Calculated properties

Within hybrid DFT (HSE06), a Cd-on-Ga substitution (Cd_{Ga}) in ordered Ga0.875Al0.125As [F-43m] (ordered alloy, 24g site with 4-fold As coordination, mean distance 2.46 Å, atoms exchanged with the pure elemental phases) (remark: not checked against measurements) is found to have a defect formation energy at mid-gap of 1.00 eV, a most stable charge state with the Fermi level at midgap of -1 e and a defect formation energy ΔHD,q (q = -1, EF = EV) of 1.74 eV.

Interstitial Li in HfZrO4 [P21] (an ordered alloy, with the pure elements as reservoirs) was studied in rev-vdW-DF2 with HSE06 band edges (remark: a lower state may be missing; not checked against measurements), where its defect formation energy at mid-gap equals -0.45 eV and its most stable charge state with the Fermi level at midgap equals 1 e.

Within hybrid DFT (HSE06), a Ca-on-Si substitution (Ca_{Si}) in zircon-type ZrSiO4 (Δμi = 0 for all elements, relative to the elemental phases) (remark: not checked against measurements) is found to have a defect formation energy at mid-gap of 5.53 eV, a most stable charge state with the Fermi level at midgap of -2 e and a defect formation energy ΔHD,q (q = -2, EF = EV) of 11.98 eV.

Within rev-vdW-DF2 with HSE06 band edges, a Mo interstitial (Mo_{i}) in BiSbTe3 [P2/m] (ordered alloy, chemical potentials referenced to the elemental phases) (remark: an unsure finite-size correction; a lower state may be missing; not checked against measurements) is found to have a defect formation energy at mid-gap of 2.08 eV and a most stable charge state with the Fermi level at midgap of 1 e.

A Mn interstitial (Mn_{i}) in Al7BN8 [Cm] (ordered alloy, chemical potentials referenced to the elemental phases) was studied in hybrid DFT (HSE06) (remark: a lower state may be missing; a hybrid suits this metal reservoir poorly; not checked against measurements), where its defect formation energy at mid-gap equals 2.12 eV, its most stable charge state with the Fermi level at midgap equals 1 e, its defect formation energy ΔHD,q (q = +3, EF = EV) equals -3.03 eV, its defect formation energy ΔHD,q (q = +2, EF = EV) equals -2.40 eV, its defect formation energy ΔHD,q (q = +1, EF = EV) equals -0.40 eV and its defect formation energy ΔHD,q (q = -1, EF = EV) equals 6.69 eV.

Within hybrid DFT (HSE06), a Sc-on-In substitution (Sc_{In}) in ordered In0.25Al0.75P [P-43m] (ordered alloy, chemical potentials referenced to the elemental phases) (remark: a hybrid suits this metal reservoir poorly; not checked against measurements) is found to have a defect formation energy at mid-gap of -1.22 eV, a most stable charge state with the Fermi level at midgap of 0.00 e and a defect formation energy ΔHD,q (q = 0, EF = EV) of -1.22 eV.

Within rev-vdW-DF2 with HSE06 band edges, a Na-on-Zn substitution (Na_{Zn}) in ordered Mg0.125Zn0.875Se [F-43m] (ordered alloy, 24g site with 4-fold Se coordination, mean distance 2.46 Å, atoms exchanged with the pure elemental phases) (remark: not checked against measurements) is found to have a defect formation energy at mid-gap of 0.50 eV and a most stable charge state with the Fermi level at midgap of -1 e.

Within r2SCAN with HSE06 band edges, interstitial N in PbZrO3 [Pbam] (with the pure elements as reservoirs) (remark: a lower state may be missing; not checked against measurements) is found to have a defect formation energy at mid-gap of 3.21 eV and a most stable charge state with the Fermi level at midgap of -1 e.

Within r2SCAN with HSE06 band edges, Ge on As's site in InAl3As4 [P-43m] (an ordered alloy, with the pure elements as reservoirs) (remark: not checked against measurements) is found to have a defect formation energy at mid-gap of 1.48 eV and a most stable charge state with the Fermi level at midgap of -1 e.

A Hf-on-Al substitution (Hf_{Al}) in ordered Ga0.25Al0.75P [P-43m] (ordered alloy, chemical potentials referenced to the elemental phases) was studied in rev-vdW-DF2 with HSE06 band edges (remark: not checked against measurements), where its defect formation energy at mid-gap equals 0.98 eV and its most stable charge state with the Fermi level at midgap equals 1 e.

Au on B's site in BN [F-43m] (with the pure elements as reservoirs) was studied in r2SCAN with HSE06 band edges (remark: not converged with the cell's size; not checked against measurements), where its defect formation energy at mid-gap equals 14.86 eV and its most stable charge state with the Fermi level at midgap equals 0.00 e.

Within hybrid DFT (HSE06), an Er-for-Pb substitution in ordered PbZr0.5Ti0.5O3 [R3m, #160] (on the 3a site with 9 O neighbours at a mean 2.77 Å, with the pure elements as reservoirs) (remark: the guest's 4f shell is frozen; not checked against measurements) is found to have a defect formation energy at mid-gap of -5.44 eV, a most stable charge state with the Fermi level at midgap of 1 e, a defect formation energy ΔHD,q (q = +1, EF = EV) of -7.40 eV and a defect formation energy ΔHD,q (q = 0, EF = EV) of -4.25 eV.

Within hybrid DFT (HSE06), Re on Y's site in rhombohedral YOF [R-3m] (with the pure elements as reservoirs) (remark: a hybrid suits this metal reservoir poorly; not checked against measurements) is found to have a defect formation energy at mid-gap of 8.66 eV, a most stable charge state with the Fermi level at midgap of 2 e, a defect formation energy ΔHD,q (q = +4, EF = EV) of -0.90 eV, a defect formation energy ΔHD,q (q = +3, EF = EV) of 0.13 eV, a defect formation energy ΔHD,q (q = +2, EF = EV) of 2.02 eV and a defect formation energy ΔHD,q (q = +1, EF = EV) of 5.81 eV.

Within r2SCAN+rVV10 with HSE06 band edges, Cd on Al's site in AlSb [F-43m] (with the pure elements as reservoirs) (remark: not checked against measurements) is found to have a defect formation energy at mid-gap of 0.57 eV and a most stable charge state with the Fermi level at midgap of -1 e.

Within rev-vdW-DF2 with HSE06 band edges, a Nb-on-Mg substitution (Nb_{Mg}) in ordered Mg0.75Cd0.25Te [P-43m] (ordered alloy, chemical potentials referenced to the elemental phases) (remark: not checked against measurements) is found to have a defect formation energy at mid-gap of 3.27 eV and a most stable charge state with the Fermi level at midgap of 1 e.

A W-on-Mg substitution (W_{Mg}) in ordered Mg0.5Zn0.5O [Pmc2_1] (ordered alloy, chemical potentials referenced to the elemental phases) was studied in rev-vdW-DF2 with HSE06 band edges (remark: an unsure finite-size correction; not checked against measurements), where its defect formation energy at mid-gap equals 3.44 eV and its most stable charge state with the Fermi level at midgap equals 3 e.

Within r2SCAN+rVV10 with HSE06 band edges, a K interstitial (K_{i}) in antimonselite (Sb2Se3) (Δμi = 0 for all elements, relative to the elemental phases) (remark: a lower state may be missing; not converged with the cell's size; not checked against measurements) is found to have a defect formation energy at mid-gap of -1.20 eV and a most stable charge state with the Fermi level at midgap of 1 e.

Within r2SCAN with HSE06 band edges, Fe on Al's site in YAG (Y3Al5O12) [Ia-3d] (on the 24d site with 4 O neighbours at a mean 1.77 Å, with the pure elements as reservoirs) (remark: not checked against measurements) is found to have a defect formation energy at mid-gap of 4.32 eV and a most stable charge state with the Fermi level at midgap of 0.00 e.

Within rev-vdW-DF2 with HSE06 band edges, an Au-on-Al substitution (Au_{Al}) in ordered AlSb0.125As0.875 [F-43m] (site 16e of an ordered alloy, neighbours 3×As and 1×Sb, ⟨d⟩ = 2.49 Å, all Δμ = 0 (elemental references)) (remark: not checked against measurements) is found to have a defect formation energy at mid-gap of 2.30 eV and a most stable charge state with the Fermi level at midgap of -1 e.

Within rev-vdW-DF2 with HSE06 band edges, a P-on-Sb substitution (P_{Sb}) in ordered AlSb0.75As0.25 [P-43m] (ordered alloy, chemical potentials referenced to the elemental phases) (remark: not checked against measurements) is found to have a defect formation energy at mid-gap of -0.86 eV and a most stable charge state with the Fermi level at midgap of 0.00 e.

A Nb-on-Al substitution (Nb_{Al}) in ordered In0.75Al0.25As [P-43m] (ordered alloy, chemical potentials referenced to the elemental phases) was studied in r2SCAN+rVV10 with HSE06 band edges (remark: not checked against measurements), where its defect formation energy at mid-gap equals 1.77 eV and its most stable charge state with the Fermi level at midgap equals 1 e.

An Au-on-Bi substitution (Au_{Bi}) in Aurivillius-phase SrBi2Ta2O9 [Cmc2_1] (Δμi = 0 for all elements, relative to the elemental phases) was studied in hybrid DFT (HSE06) (remark: not checked against measurements), where its defect formation energy at mid-gap equals 3.80 eV, its most stable charge state with the Fermi level at midgap equals 0.00 e, its defect formation energy ΔHD,q (q = +4, EF = EV) equals 0.47 eV, its defect formation energy ΔHD,q (q = +3, EF = EV) equals 0.91 eV, its defect formation energy ΔHD,q (q = +2, EF = EV) equals 1.86 eV and its defect formation energy ΔHD,q (q = 0, EF = EV) equals 3.80 eV.

Pb on Al's site in ScAl7N8 [Cm] (an ordered alloy, on the 2a site with 4 N neighbours at a mean 1.91 Å, with the pure elements as reservoirs) was studied in hybrid DFT (HSE06) (remark: not checked against measurements), where its defect formation energy at mid-gap equals 6.11 eV, its most stable charge state with the Fermi level at midgap equals 1 e, its defect formation energy ΔHD,q (q = +1, EF = EV) equals 3.44 eV, its defect formation energy ΔHD,q (q = 0, EF = EV) equals 6.59 eV, its defect formation energy ΔHD,q (q = -1, EF = EV) equals 9.96 eV and its defect formation energy ΔHD,q (q = -2, EF = EV) equals 15.12 eV.

A Cu-on-Al substitution (Cu_{Al}) in ordered Ga0.5Al0.5Sb [P-4m2] (ordered alloy, chemical potentials referenced to the elemental phases) was studied in hybrid DFT (HSE06) (remark: not checked against measurements), where its defect formation energy at mid-gap equals 1.35 eV, its most stable charge state with the Fermi level at midgap equals -2 e, its defect formation energy ΔHD,q (q = -1, EF = EV) equals 1.98 eV and its defect formation energy ΔHD,q (q = -2, EF = EV) equals 2.45 eV.